ScTi4B6C2 (R-3m) by r²SCAN → bulk modulus B 241 GPa
Ag1 Ba2 F8 (Immm, no. 71) by r²SCAN → density 5.26 g/cm3, ΔE vs. competing phases 40 meV per atom, E_coh 4.01 eV/atom
Bi3 Pb1 (C2/m, no. 12) by r2SCAN+rVV10 → total magnetic moment per atom 0.00 μ_B/atom
Br1 Cl2 Cu1 Tl2 (Cmmm, no. 65) by r²SCAN → E_form -0.85 eV/atom
K2FeV2O7 (P-421m) by r2SCAN+U → bulk modulus B 39 GPa
Pt3 S2 (Immm, no. 71) by r2SCAN+rVV10 → E_form -0.23 eV/atom
Ba2SrCoO4(O2) (P-1) by r2SCAN+U → maximum local moment m_max 2.94 Bohr magnetons, saturation magnetic polarisation J_s 0.00 T, energy of the lowest non-ferromagnetic order relative to the ferromagnetic state -5 meV per magnetic atom
La1 Ni1 Sn2 (Cmcm, no. 63) by r²SCAN → calculated bandgap 0.00 eV
Ag1 Al1 Hg2 Te4 (I4̄2m, no. 121), temperature: 300, bands: hse06, carriers: holes, doping: 19 by derived from AMSET without the carriers' screening of phonons (r2SCAN's bands fitted to HSE06's, with spin-orbit coupling), and from the phonons' Boltzmann equation (r2SCAN+rVV10) → maximum p-type thermoelectric figure of merit at 300 K (calculated κ_L) 0.28
In1 P1 by r2SCAN+rVV10 → total magnetic moment per atom 0.00 μ_B/atom
LiAg3Sc4S8 (R-3m) by r2SCAN+rVV10 → total magnetic moment per atom 0.00 μ_B/atom
Al1 Mo2 Tc3 W1(111) (P4/nmm, no. 129) by r²SCAN → specific surface energy 2.81 J/m^2